DFT results

Crystal, System, Functional, Remark, Result
cluster of 2 Sb atoms on Mo(110), "lowest-energy structure found, unreacted with the surface", RPBE, the same calculation in r2SCAN+rVV10 missed its lab check, "energy gain per atom on clustering of isolated adatoms (positive if clustering is favorable) -0.11 eV; energy required to detach a single atom from the cluster onto the bare surface as an isolated adatom -0.21 eV; average binding energy per atom of the supported cluster, free-atom reference (positive = bound) 4.02 eV"
Ru_3 cluster on a 1T-SnS2 monolayer, "lowest-energy structure found, unreacted with the surface", DFT-PBEsol, the same calculation in r2SCAN+rVV10 missed its lab check; a much lower form may have been missed; rests on an intact structure that is metastable against reacting with the surface; its magnetic state differs between methods; the flat form isn't level, "energy gain per atom on clustering of isolated adatoms (positive if clustering is favorable) -0.62 eV; energy required to detach a single atom from the cluster onto the bare surface as an isolated adatom 0.55 eV; ΔE per atom relative to bulk metal 2.22 eV; average binding energy per atom of the supported cluster, free-atom reference (positive = bound) 5.55 eV"
Nb_5 on monolayer h-BN, "lowest-energy structure found, unreacted with the surface", rev-vdW-DF2, the same calculation in r2SCAN+rVV10 missed its lab check, energy gain per atom on clustering of isolated adatoms (positive if clustering is favorable) 3.51 eV; energy required to detach a single atom from the cluster onto the bare surface as an isolated adatom 4.61 eV; ΔE per atom relative to bulk metal 2.78 eV; reaction energy for dissociation into adsorbed fragments of 3 and 2 atoms 3.70 eV
cluster of 4 Mo atoms on Ti(0001), "lowest-energy structure found, unreacted with the surface", r2SCAN+rVV10, this method missed its lab check; rests on an intact structure that is metastable against reacting with the surface; the slab's magnetism may be an artefact, "energy gain per atom on clustering of isolated adatoms (positive if clustering is favorable) 0.76 eV; energy required to detach a single atom from the cluster onto the bare surface as an isolated adatom 1.15 eV; ΔE per atom relative to bulk metal 1.17 eV; average binding energy per atom of the supported cluster, free-atom reference (positive = bound) 4.81 eV; reaction energy for dissociation into adsorbed fragments of 2 and 2 atoms 1.28 eV"